Calculated properties

- tetragonal Ag2CdGeTe4 (space group I-42m): MACE-MPA-0 (machine-learned potential) elastic constant C44 15.39 GPa, Poisson's ratio (Hill average) 0.353, longitudinal speed of sound in a polycrystal 2.961 km/s, transverse speed of sound in a polycrystal 1.412 km/s, elastic Debye temperature 146.7 K
- hexagonal LiCu6In (space group P-6m2): PET-OMAD-S (machine-learned potential) elastic constant C44 36.85 GPa, Poisson's ratio (Hill average) 0.337, longitudinal speed of sound in a polycrystal 4.506 km/s, transverse speed of sound in a polycrystal 2.236 km/s, elastic Debye temperature 320.0 K
- tetragonal NbCoPtSi2 (space group I-4m2): PET-OMat-S (machine-learned potential) elastic constant C44 52.00 GPa, Poisson's ratio (Hill average) 0.334, longitudinal speed of sound in a polycrystal 5.531 km/s, transverse speed of sound in a polycrystal 2.761 km/s, elastic Debye temperature 380.5 K
- tetragonal TiRh3In2 (space group P4/mmm): MACE-MPA-0 (machine-learned potential) elastic constant C44 63.09 GPa, Poisson's ratio (Hill average) 0.374, longitudinal speed of sound in a polycrystal 4.294 km/s, transverse speed of sound in a polycrystal 1.928 km/s, elastic Debye temperature 255.0 K
- hexagonal Ti4InC2As (space group P-6m2): PET-OMAD-S (machine-learned potential) elastic constant C44 102.9 GPa, Poisson's ratio (Hill average) 0.242, longitudinal speed of sound in a polycrystal 6.556 km/s, transverse speed of sound in a polycrystal 3.822 km/s, elastic Debye temperature 526.3 K
- Ba2SrRuO6 (space group R-3): MACE-MPA-0 (machine-learned potential) (remark: not the ground state) elastic constant C44 22.54 GPa, Poisson's ratio (Hill average) 0.426, longitudinal speed of sound in a polycrystal 4.491 km/s, transverse speed of sound in a polycrystal 1.610 km/s, elastic Debye temperature 215.5 K
- YAgSe2 (space group P-3m1): PET-OMat-S+D3(BJ) (machine-learned potential) elastic constant C44 13.73 GPa, Poisson's ratio (Hill average) 0.357, longitudinal speed of sound in a polycrystal 3.876 km/s, transverse speed of sound in a polycrystal 1.827 km/s, elastic Debye temperature 214.7 K
- tetragonal HfZrMoNi (space group P4mm): MACE-MPA-0 (machine-learned potential) elastic constant C44 43.61 GPa, Poisson's ratio (Hill average) 0.327, longitudinal speed of sound in a polycrystal 4.622 km/s, transverse speed of sound in a polycrystal 2.343 km/s, elastic Debye temperature 300.8 K